First-principles data

cubic Mo₆NiRh (space group Pm-3, No. 200)
functional: DFT-r2SCAN
density: 10.30 g/cm³
mean distance to the nearest neighbour: 2.515 Å
lattice constant a: 4.916 Å
mean distance from Rh to its 12 nearest neighbours: 2.753 Å
mean distance from Ni to its 12 nearest neighbours: 2.744 Å

Ti4C2SnPb (space group P2/m)
functional: DFT-r2SCAN
density: 7.292 g/cm³
mean distance to the nearest neighbour: 2.358 Å
lattice constant a: 5.546 Å
lattice constant b: 3.199 Å
lattice constant c: 7.192 Å
β of the conventional cell: 104.9 °

cubic Fe₁₂PdPt₃ (space group Im-3m, No. 229)
functional: DFT-PBEsol
density: 11.41 g/cm³
mean distance to the nearest neighbour: 2.594 Å
lattice constant a: 7.345 Å
mean distance from Pt to its 12 nearest neighbours: 2.598 Å
mean distance from Pd to its 12 nearest neighbours: 2.594 Å

Mn7CrCo (space group Fmm2)
functional: DFT-PBEsol
density: 8.788 g/cm³
mean distance to the nearest neighbour: 2.405 Å
lattice constant a: 3.467 Å
lattice constant b: 10.34 Å
lattice constant c: 10.45 Å
mean distance from Mn to its 12 nearest neighbours: 2.449 Å